r²SCAN gives Pb4Sn4S2TeSe5 (Pm, no. 6) a formation enthalpy of -0.51 eV/atom.

GGA-PBEsol predicts that La2RhPtP2 (P-6m2, no. 187) has a calculated electronic band gap of 0.00 eV.

r²SCAN gives IrO2 (P42/mnm) an elastic stiffness c33 of 667.9 GPa, an elastic stiffness c44 of 116.4 GPa and a Hill-averaged Poisson ratio of 0.340.

GGA-PBEsol predicts that SrPdNiSb2 (P4/nmm) has a DOS within ~0.4 eV of EF of 0.543 states/eV per atom.

r²SCAN gives the (110) surface of Ta2S3 (P21/m) (5.7 Å film) (remark: doubtful: the gap is so narrow that the bands may be crossed or inverted) a calculated smallest direct gap of 0.261 eV.

GGA-PBEsol gives sodium on the nickel site (Na_Ni) in NiSi2 (nickel disilicide) (Fm-3m, no. 225) (1 in 8) a DOS within ~0.4 eV of EF of 0.291 states/eV per atom.

HSE gives a neutral antimony vacancy (V_Sb) (next to 4 Ga) in Ga5Al2As5Sb2 (Cm, no. 8) (42-atom cell) (remark: doubtful) a total magnetic moment per cell of 1 Bohr magnetons.

r²SCAN gives bismuth on the tellurium site (Bi_Te) (site 3 of 7) in Cd2Hg3Zn2Te7 (Cm, no. 8) (1 in 21) a calculated largest Eg near the Fermi energy of 0.221 eV and a calculated energy separation between the highest filled and lowest empty states of 0.000 eV.

GGA-PBEsol predicts that the (001) surface of TiMnO4 (P2/c) (7.3 Å film) (remark: not the ground state) has a total magnetic moment per atom of 0.50 μB per atom.

LDA gives CsRbCdSnTe4 (I222) a hole effective mass mh* harmonically averaged over directions of 0.505 m_e.

r²SCAN gives sulfur on the oxygen site (S_O) (site 1 of 3) in CaV2O6 (calcium metavanadate) (C2/m, no. 12) (1 in 36) an a of 10.36 Å, a b-axis lattice constant of 3.629 Å, a c of 7.173 Å, an average nearest-neighbor distance at the doped site of 2.061 Å and a lattice volume change on a per-atom basis of 2.580 %.

HSE gives CaFeCoC2 (I-4m2, no. 119) a calculated electronic band gap of 0.00 eV.